Calculated properties

## near-interface Si dangling bond with three C back-bonds at nitrided SiO2 on polar-face 4H-SiC, 0.7 Å into the 4H-SiC from interface 1, the Si face, (0001), of 4H-SiC against nitrided SiO2, total charge +1, reaction: Si-H → bare Si + H on a nearby anion
HISS results
remark: one path at one site in one model; the same calculation in HSE06 missed its lab check
energy of the transition state relative to the neutral passivated site alone and a hole at the valence edge of 4H-SiC: 1.29 eV
energy of the final state relative to the neutral passivated site alone and a hole at the valence edge of 4H-SiC: 0.13 eV